Simulation summary

ZnS (space group #160), biaxial ε∥ = +3%, (0001) plane by HSE06 => (0001) out-of-plane strain -1.750 %
K3Ta2BiO9 (space group #164), biaxial ε∥ = +0.75%, (0001) plane by HSE06 => (0001) out-of-plane strain -0.560 %
InAlSb2 (space group R3m), +1.5% biaxial strain in the (0001) plane by r²SCAN => (0001) out-of-plane strain -0.794 %
CaMn2As2 (space group P-3m1), +3% biaxial strain in the (0001) plane by r²SCAN (remark: not the ground state) => (0001) out-of-plane strain -1.855 %